Calculated properties

We ran r2SCAN on BaIn3Sn2 (space group C2/m, monoclinic) and found that its NN In–In separation is 2.89 Å, its NN Sn–Sn separation is 2.93 Å, its dNN(In–Sn) is 2.95 Å and its dNN(Ba–Sn) is 3.55 Å.

We ran r2SCAN on Y5Ga4 (space group C2/m, monoclinic) and found that its NN Ga–Ga separation is 2.60 Å and its dNN(Y–Ga) is 2.94 Å.

When Ag2U3Se8 (space group P-1, triclinic) is calculated with r2SCAN+rVV10, the dNN(Ag–Se) is 2.61 Å and the dNN(U–Se) is 2.72 Å.

When SrMgPdSn2 (space group P4/nmm, tetragonal) is calculated with r2SCAN, the dNN(Pd–Sn) is 2.66 Å, the dNN(Mg–Sn) is 2.94 Å and the dNN(Sr–Sn) is 3.54 Å.

When YPd3Cu8 (space group P3m1) is calculated with r2SCAN, the NN Cu–Cu separation is 2.37 Å, the dNN(Pd–Cu) is 2.74 Å and the dNN(Y–Cu) is 2.86 Å.

When Nb2Pt9Ag (space group P4/mmm, tetragonal) is calculated with r2SCAN, the dNN(Nb–Pt) is 2.68 Å, the NN Pt–Pt separation is 2.77 Å and the dNN(Pt–Ag) is 2.82 Å.

When LiU2PuS4 (space group P2/m, monoclinic) is calculated with r2SCAN, the dNN(Li–S) is 2.74 Å, the dNN(Pu–S) is 2.78 Å and the dNN(U–S) is 2.79 Å.

When ScCo5 (space group P6/mmm, hexagonal) is calculated with r2SCAN, the NN Co–Co separation is 2.38 Å and the dNN(Sc–Co) is 2.75 Å.

We ran r2SCAN on Ca3MgGa3 (space group Cmcm, orthorhombic) and found that its NN Ga–Ga separation is 2.62 Å, its dNN(Mg–Ga) is 2.81 Å and its dNN(Ca–Ga) is 3.16 Å.

When Mn2Ni2GeSi (space group Pmc21) is calculated with r2SCAN, the dNN(Ni–Si) is 2.24 Å, the dNN(Ni–Ge) is 2.33 Å and the dNN(Mn–Si) is 2.49 Å.

We ran r2SCAN on LaBiScO2 (space group Cmcm, orthorhombic) and found that its dNN(Sc–O) is 2.07 Å, its dNN(La–O) is 2.39 Å and its dNN(La–Bi) is 3.45 Å.

When Cu4AuGe (space group Imma, orthorhombic) is calculated with r2SCAN, the dNN(Cu–Ge) is 2.46 Å, the NN Cu–Cu separation is 2.55 Å and the dNN(Cu–Au) is 2.65 Å.

We ran r2SCAN on CaPd3Bi2 (space group C2/m, monoclinic) and found that its dNN(Pd–Bi) is 2.70 Å, its NN Pd–Pd separation is 2.77 Å and its dNN(Ca–Pd) is 3.06 Å.

We ran r2SCAN on TiPN3 (space group Amm2, orthorhombic) and found that its dNN(P–N) is 1.60 Å and its dNN(Ti–N) is 1.97 Å.

We ran r2SCAN on Ca3Pd2Ag3 (space group P-62m) and found that its dNN(Pd–Ag) is 2.82 Å and its dNN(Ca–Pd) is 2.98 Å.

When C12H2F8N2S4 (space group P21/c, monoclinic) is calculated with r2SCAN+rVV10, the dNN(H–N) is 1.02 Å, the dNN(C–F) is 1.32 Å, the NN C–C separation is 1.38 Å, the dNN(N–S) is 1.68 Å and the dNN(C–S) is 1.76 Å.

When NaAgInBr6 (space group P312, trigonal) is calculated with r2SCAN+rVV10, the dNN(In–Br) is 2.68 Å, the dNN(Ag–Br) is 2.73 Å and the dNN(Na–Br) is 2.94 Å.

We ran r2SCAN on Co2GaGe (space group P4/mmm, tetragonal) and found that its dNN(Co–Ga) is 2.48 Å and its dNN(Co–Ge) is 2.48 Å.

When La2Au5Ge3 (space group Ibam, orthorhombic) is calculated with r2SCAN, the dNN(Au–Ge) is 2.47 Å and the dNN(La–Au) is 3.39 Å.

When Sr3Mn2O6 (space group R-3c, rhombohedral) is calculated with r2SCAN+U, the dNN(Mn–O) is 1.93 Å and the dNN(Sr–O) is 2.52 Å.

When CeTaO4Br (space group C2/m) is calculated with r2SCAN, the dNN(Ta–O) is 1.84 Å, the dNN(Ce–O) is 2.19 Å and the dNN(Ce–Br) is 3.00 Å.

We ran r2SCAN on RbLuBeF6 (space group P21/m, monoclinic) and found that its dNN(Be–F) is 1.53 Å, its dNN(Lu–F) is 2.21 Å and its dNN(Rb–F) is 2.81 Å.

When Sc3Zn4Ge2 (space group P-62m, hexagonal) is calculated with r2SCAN, the dNN(Zn–Ge) is 2.55 Å, the NN Zn–Zn separation is 2.57 Å and the dNN(Sc–Zn) is 2.81 Å.

We ran r2SCAN on Rb2CuPtO4 (space group Amm2, orthorhombic) and found that its dNN(Cu–O) is 1.82 Å, its dNN(Pt–O) is 1.98 Å and its dNN(Rb–O) is 2.79 Å.

We ran r2SCAN on Sc4Ti2Sn3C3 (space group C2/c) and found that its dNN(Ti–C) is 2.11 Å, its dNN(Sc–C) is 2.28 Å and its dNN(Sc–Sn) is 3.06 Å.

When C5H7Br3N2 (space group P21/c, monoclinic) is calculated with r2SCAN+rVV10, the dNN(H–N) is 1.04 Å, the dNN(C–H) is 1.09 Å, the dNN(C–N) is 1.34 Å, the NN C–C separation is 1.36 Å, the dNN(C–Br) is 1.86 Å and the dNN(H–Br) is 2.19 Å.

When La3YCo (space group C2/m) is calculated with r2SCAN, the dNN(La–Co) is 2.48 Å and the dNN(Y–Co) is 2.90 Å.

We ran r2SCAN on YFe3 (space group R-3m, rhombohedral) and found that its NN Fe–Fe separation is 2.45 Å and its dNN(Y–Fe) is 3.00 Å.

When La2NiCu2 (space group C2/m, monoclinic) is calculated with r2SCAN, the dNN(Ni–Cu) is 2.45 Å and the dNN(La–Ni) is 2.91 Å.

We ran r2SCAN+rVV10 on C12H15N5O8 (space group P-1, triclinic) and found that its dNN(H–N) is 1.03 Å, its dNN(H–O) is 1.07 Å, its dNN(C–H) is 1.08 Å, its dNN(C–O) is 1.22 Å and its NN C–C separation is 1.35 Å.

When PbSbO2Br (space group Cmcm, orthorhombic) is calculated with r2SCAN, the dNN(Sb–O) is 2.11 Å, the dNN(Pb–O) is 2.53 Å and the dNN(Pb–Br) is 3.24 Å.

When NaSO2 (space group P2/c, monoclinic) is calculated with r2SCAN, the dNN(S–O) is 1.51 Å and the dNN(Na–O) is 2.33 Å.